Simulation summary

ωB97M-V/SMD//B3LYP-D4 with 12 explicit outer waters predicts that the reaction [CoCl5(H2O)]²⁻ + Cl⁻ ⇌ [CoCl6]³⁻ + H2O in aqueous solution (remark: this method missed its lab check; the method's mean absolute error on like measurements is 1.8 log units; a species may have a lower form; a closed shell was kept, though an open one is lower; a species often fell apart among outer waters) has a log10 of the complex formation constant at 25 °C of -7.3 and a standard free energy of reaction (ΔG°_r, 25 °C) of 41.9 kJ/mol.